According to DFT (PBEsol), the band of the bend of OH bonded to Si (mixed with the rock of CH3 bonded to C; rock of CH3 bonded to N; the highest in wavenumber of 3 such; 2 modes per cell) at the reacting site before the step (O)2Hf(NEtMe)2* + H2O → (O)2Hf(NEtMe)(OH)* + HNEtMe (earlier: Hf(NEtMe)4 binds at O-H and loses NEtMe as HNEtMe, then the grafted group loses NEtMe as HNEtMe to another O-H) on SiO$_{2}$ (amorphous, surface OH: 4.1 nm⁻²) (lateral cell size 1.5 nm²) (remark: such values missed their lab check in r2SCAN+rVV10; one small patch, and a learned potential made the glass) has an ω$_{harm}$ (intensity-weighted mean) of 1079 cm-1.

At the r²SCAN+rVV10 level, the band of the bend of OH bonded to Hf (one mode per cell) at the reacting site before the step O-H* + SiH3(NSi2H6) → O-SiH3* + disilazane on hydroxyl-terminated monoclinic HfO$_{2}$($\bar{1}$11) with 2.3 terminal and 2.3 bridged OH per nm² (lateral cell size 1.3 nm²) (remark: such values missed their lab check in r2SCAN+rVV10) shows a harmonic wavenumber of 693 cm-1.

According to DFT (PBEsol), the band of the in-plane vibration of H bonded to three Ru (the lower in wavenumber of 2 such; one mode per cell) at the reacting site after the step SiHMe3 → SiMe3* + H* on bare (0001)-oriented Ru (lateral cell size 1.0 nm²) (remark: such values missed their lab check in r2SCAN+rVV10; the product may have lower forms) has a harmonic wavenumber of 808 cm-1.

According to rev-vdW-DF2, the band of the C-H stretch of CH bonded to two C and Ru (5 modes per cell) at the reacting site after the step RuCp2 → Ru(C5H5)* + C5H5* on bare (111)-oriented Ir (lateral cell size 1.0 nm²) (remark: such values missed their lab check in r2SCAN+rVV10; the product may have lower forms) has an ω$_{harm}$ (intensity-weighted mean) of 3154 cm-1.